DFT results

formula & functional & remark & energy of the proposed path's top above the separately adsorbed reactants [eV] \\
\hline
conversion of adsorbed MoO$_{2}$Cl$_{2}$ and adsorbed SiI$_{3}$ into adsorbed MoO$_{2}$Cl and adsorbed SiClI$_{3}$ on Si-terminated Mo$_{5}$Si$_{3}$(110) & r²SCAN+rVV10//rev-vdW-DF2 & the same calculation in rev-vdW-DF2 missed its lab check; close to its periodic image, so may depend on the cell's size; the barrier may be far too high, as the top wasn't joined to the reactant; no saddle, as the path falls straight to the products & 0.73 \\
reaction ScBr3* + SiH3* → ScBr2* + SiH3Br* on Sc/Si-terminated ScSi(010) (axes c < a < b) & r²SCAN+rVV10//rev-vdW-DF2 & the same calculation in rev-vdW-DF2 missed its lab check; no saddle, and the path may rise further & 2.05 \\
the reaction NiHCl* + H* → NiCl* + H2* on Al-terminated NiAl(100) & rev-vdW-DF2 & this method missed its lab check; no saddle was found on the path & 1.22 \\